First-principles data

Calculations on SnGe4S3Te2 [R3m, #160] (+1.6% biaxial strain in the (0001) plane) with HSE06 yield a calculated minimum direct band gap of 0.886 eV.
Calculations on the barium strontium titanium oxide Ba2SrTi3O9 [Amm2, #38] with rigid-ion Morse (force field) (remark: doubtful) yield a lowest Γ-point phonon frequency excluding acoustic modes (imaginary reported as negative) of 91.36 cm^-1.
With SevenNet-l3i5 (machine-learned potential), we obtain for ordered PbSe0.8Te0.2 [P3m1, #156] a formation enthalpy of -0.43 eV/atom.
Calculations on Os3Ge [Pm-3m] (on the lattice of Fe3Ge) with r2SCAN yield a calculated electronic band gap of 0.00 eV.